Simulation summary

1. H2 adsorbed on GaN(0001), with OH on three in four of the top Ga atoms and H2O on the rest, coverage 0.95 per nm², intact: RPBE-D3//r2SCAN+rVV10 (remark: not checked against measurements; the slab has an unscreened polarization field; the surface is metastable, as it has a lower form) ΔE_ads (negative means binding) -0.09 eV
2. AlH(CH3)2 adsorbed on Al-terminated RuAl(100) precovered with 1.9 tmm per nm², 1.07 nm² cell, tmm: trimethylenemethane: optB88-vdW//rev-vdW-DF2 (remark: the same calculation in rev-vdW-DF2 missed its lab check on clean surfaces) binding energy to the surface (negative if bound) -2.01 eV, coverage-induced change in adsorption energy from the clean surface (positive if weaker) -0.03 eV
3. Ru(CO)4 adsorbed on Ru(0001) already carrying 5.0 O adatoms per square nanometre, 1.59 nm² cell: RPBE//rev-vdW-DF2 (remark: the same calculation in rev-vdW-DF2 missed its lab check on clean surfaces; a ligand is bound by another atom than usual) binding energy to the surface (negative if bound) -1.57 eV
4. SiHCl3 on PF3-covered, Si-terminated CoSi2(111) (PF3 coverage 1.8 nm⁻²), 1.12 nm² cell: RPBE//rev-vdW-DF2 (remark: the same calculation in rev-vdW-DF2 missed its lab check on clean surfaces) binding energy to the surface (negative if bound) 0.23 eV, coverage-induced change in adsorption energy from the clean surface (positive if weaker) 0.01 eV
5. Ir(hfac)(CO)2 adsorbed on Ir(211) precovered with 2.2 B per nm², 1.82 nm² cell, hfac: hexafluoroacetylacetonate: rev-vdW-DF2 (remark: this method missed its lab check on clean surfaces) binding energy to the surface (negative if bound) -3.34 eV
6. F(ads) on Rh(100): optB88-vdW//rev-vdW-DF2 (remark: the same calculation in rev-vdW-DF2 missed its lab check) binding energy to the surface (negative if bound) -4.02 eV, E_form using HF gas and H2 gas as references -0.22 eV
7. Al(CH3CH(CH2)CH3)3 adsorbed on Al/Ni-terminated NiAl(110) precovered with 1.8 PF3 per nm², 1.64 nm² cell: rev-vdW-DF2 (remark: this method missed its lab check on clean surfaces; an adsorbed state may be short-lived) binding energy to the surface (negative if bound) -1.48 eV
8. SiH3(NMe2) adsorbed on GaAs(100)-(2×2), ending in As dimers with one H each, coverage 0.78 per nm², intact: HSE06-D3//r2SCAN+rVV10 (remark: not checked against measurements) ΔE_ads (negative means binding) -0.63 eV